At the DFT-r2SCAN level, SrZn$_{2}$F$_{6}$ [P$\bar{3}$1m] (under uniaxial strain of +2% in the [1$\bar{1}$00] direction) shows a volume per atom of 14.2 Å³ per atom.
At the PET-OMat-S (machine-learned potential) level, Mg$_{2}$OS [Pmmn] ((001) biaxial strain, ε = -0.8%) shows a volume per atom of 14.0 Å³ per atom.
At the DFT-r2SCAN level, Hf$_{2}$AuCu [P4/mmm] shows a volume per atom of 18.0 Å³ per atom.
At the DFT-HSE06 level, Cs4TlI4Cl [I4] shows a volume per atom of 54.4 Å³ per atom.